DFT results

Sc2Ge2S5 (P-3m1) / PBE+D2 / hole effective mass (harmonic mean over directions) 0.573 m_0
ordered AlTe0.5Se0.5 (R3m) / PBE+D3(BJ) / hole effective mass (harmonic mean over directions) 0.341 m_0
marcasite-type osmium diantimonide, under uniaxial strain of +2% in the [100] direction / optB88-vdW / hole effective mass (harmonic mean over directions) 0.504 m_0 / energy relative to the unstrained structure 5.156 meV per atom / tension-positive uniaxial stress 3.606 GPa
Pb2TiSnO6 (P4mm) / LDA / hole effective mass (harmonic mean over directions) 0.566 m_0
hexagonal diamond elemental silicon (P6_3/mmc) / PBEsol / hole effective mass (harmonic mean over directions) 0.262 m_0; vs experimental value: Si (Fd-3m): hole mass = 0.49 m_e (300 K)
rubidium hydroxide (RbOH) (Cmcm) / optB86b-vdW / hole effective mass (harmonic mean over directions) 1.926 m_0
SnZnO2 (P4/nmm) / LDA / hole effective mass (harmonic mean over directions) 0.528 m_0
ordered W0.25Mo0.75Te2 (P-6m2), under uniaxial strain of +3% in the [1-100] direction / LDA / hole effective mass (harmonic mean over directions) 1.377 m_0
GaAl2P3 (I-4m2), (100) in-plane biaxial strain of +2%, no out-of-plane cell relaxation / LDA / hole effective mass (harmonic mean over directions) 0.292 m_0 / energy relative to the unstrained structure 10.47 meV per atom / avg. in-plane stress (+ = tension) 4.038 GPa
CdZn3Te4 (P3m1), +2.4% biaxial strain in the (0001) plane, other dimensions held / PBEsol / hole effective mass (harmonic mean over directions) 0.199 m_0 / energy relative to the unstrained structure 10.34 meV per atom / avg. in-plane stress (+ = tension) 2.355 GPa
WO3 (P4/nmm), -1% biaxial strain in the (001) plane / LDA (remark: doubtful) / hole effective mass (harmonic mean over directions) 1.618 m_0
Ba2SrTi3O9 (Pm) / r2SCAN+rVV10 (remark: doubtful) / hole effective mass (harmonic mean over directions) 1.280 m_0
In5GaP6 (P3m1), +1.5% [0001] uniaxial strain, lateral dimensions fixed / PBEsol / hole effective mass (harmonic mean over directions) 0.110 m_0 / energy relative to the unstrained structure 2.188 meV per atom / tension-positive uniaxial stress 1.935 GPa
In2O3 (Pbcn), +1.5% biaxial strain in the (001) plane / r²SCAN (remark: doubtful) / hole effective mass (harmonic mean over directions) 2.813 m_0
AgLiTa2O6 (Cmmm) / PBE / hole effective mass (harmonic mean over directions) 0.905 m_0 / shear modulus (VRH average) 93.57 GPa / polycrystalline Young's modulus (Hill) 234.3 GPa / Poisson's ratio from the Hill-averaged bulk and shear moduli 0.252 / longitudinal acoustic velocity (polycrystalline average) 6.000 km s⁻¹
NaICl2 (R-3m) / PBEsol+D3(BJ) / hole effective mass (harmonic mean over directions) 1.226 m_0